Formula & Symmetry & System & Theory & n-type Schottky barrier height with Al(111) (r2SCAN+rVV10, HSE06 band edges) [eV] & p-type Schottky barrier height with Al(111) (r2SCAN+rVV10, HSE06 band edges) [eV] \\
\hline
Hf3SnO8 & No. 2 & partner: Al(111), face: (1 0 0) & r2SCAN+rVV10 with HSE06's edges & 1.05 & 3.98 \\